1. NbW3S7Se (Cm), neutral S vacancy (site 6 of 7), 24-atom cell: rVV10 electronic density of states near the Fermi level (within about 0.4 eV) 0.206 states/eV per atom